At the DD-PBE0 on r2SCAN geometries level, an added Zn atom in a-CaMgSi$_{2}$O$_{6}$ (lowest-energy site per supercell, averaged over supercells) (remark: not checked against measurements; a learned potential made the glass) shows a (2+/0) charge transition level above the VBM of 5.55 eV.